{"formula": "gas-phase reaction Al(OEt)3 + NH3 → Al(NH2)(OEt)2 + EtOH", "xc": "ωB97M-V//PBE0-D3(BJ)", "remark": "not checked against measurements", "reaction enthalpy at 298 K [kJ/mol]": 43.9, "Gibbs energy of reaction at 298 K and 1 bar [kJ/mol]": 34, "Gibbs energy of reaction at 500 K and 1 bar [kJ/mol]": 25, "Gibbs energy of reaction at 700 K and 1 bar [kJ/mol]": 15}
{"formula": "clean W(110)", "case": "reaction SiH(NMe2)3 → Si(NMe2)3* + H* (SiH(NMe2)3 = tris(dimethylamino)silane) at a full inhibitor layer of (dimethylamino)trimethylsilane (bound by SiMe3(NMe2) → SiC5H14N* + ½ H2; 2.0 per nm²), in-plane cell area 1.48 nm², pressure of the gas 10 Pa", "xc": "transition-state theory on r²SCAN+rVV10", "remark": "not checked against measurements; a product has no bond to the surface, and might desorb; from a constrained structure, not a true saddle; other bonds change too; with estimated vibrations", "log10 of the net rate per site in s⁻¹, ignoring competing reactions (150 °C)": -16.1, "log10 of the net rate per site in s⁻¹, ignoring competing reactions (250 °C)": -13.8, "log10 of the net rate per site in s⁻¹, ignoring competing reactions (350 °C)": -12.2}
{"formula": "anatase TiO₂ supercell of 8 formula units with 1 Pb and 2 Ta substituting for Ti", "case": "lowest-energy configuration found, zero stress, space group P2, axes of the ideal anatase cell with a ≤ b", "xc": "DFT (PBEsol)", "remark": "not checked against measurements", "lattice constant a [Å]": 3.812, "lattice constant b [Å]": 3.812, "lattice constant c [Å]": 10.802, "volume per formula unit [Å³]": 39.23, "largest deviation of a cell angle from 90° [degrees]": 0.6}
{"formula": "SiMe2Cl2 adsorbed on bare Ir(111)", "case": "adsorbed without dissociation, 0.98/nm²", "xc": "rev-vdW-DF2", "remark": "at best metastable, as a reacted form is lower in r2SCAN+rVV10", "shortest bond from adsorbate Cl to surface Ir [Å]": 2.67}